Compound	System	Method	Remark	Result
ZnO	substitutional sulfur on the oxygen site next to substitutional lithium on the zinc site (S_{O}–Li_{Zn}), charge 0, spin 1/2, about Cs symmetry, nucleus: Zn with 3 O at 1.93 to 1.95 Å and 1 S at 2.30 Å, 2.3 Å from the atom with the most spin	DFT-HSE06	this charge is never the stable one; the isotropic part lacks core polarization	⁶⁷Zn principal hyperfine coupling constant (smallest in magnitude) -9.99 MHz; zinc-67 hyperfine interaction along the principal axis of intermediate coupling strength -15.8 MHz; ⁶⁷Zn principal hyperfine coupling constant (largest in magnitude) -17.3 MHz
clean Pt(111)	ordered monolayer of the alkyne C20H38 (R-C≡CH → RCC* + ½ H2, R = octadecyl)	r²SCAN+rVV10 on rev-vdW-DF2 geometries	not checked against measurements; a small difference, which magnifies errors; at one density or more, includes a rearrangement of the surface	incremental reaction energy per added molecule (3.75 → 4.28 nm⁻², negative if exothermic) -2.7 eV; incremental reaction energy per added molecule (4.28 → 5.00 nm⁻², negative if exothermic) -3.0 eV